Calculated properties

1. Ga8 S3 Se3 Te2 (P1), neutral Te vacancy (V_Te) (site 2 of 2), 32-atom supercell: HSE06+D3(BJ) calculated widest gap near the Fermi level 0.841 eV, calculated gap between filled and empty levels 0.841 eV
2. Al3 As3 Ga5 P5 (P1), Si replacing Al (Si_Al) (next to 1 As, 1 Ga and 2 P), 1 out of 6: HSE06 calculated widest gap near the Fermi level 1.000 eV, calculated gap between filled and empty levels 0.000 eV
3. Al4 As1 P2 Sb1 (Amm2), neutral As vacancy (V_As), 32-atom supercell: HSEsol calculated widest gap near the Fermi level 0.318 eV, calculated gap between filled and empty levels 0.318 eV, net spin moment of the cell 0.997 μB, largest spin moment on one atom 0.063 μB
4. Li1 O6 Pb2 Sc1 (R3): TASK calculated widest gap near the Fermi level 1.944 eV, calculated gap between filled and empty levels 1.868 eV